When Co_Mo–V_Se complex in free-standing monolayer 2H-MoSe<sub>2</sub> is calculated with HSE06 (remark: such sites, shapes and spins missed their lab check), the d(Co–Se) to the nearest neighbour at q = -2 is 2.23 Å and the Bader charge of the Co atom in charge state -2 is 0.38 e.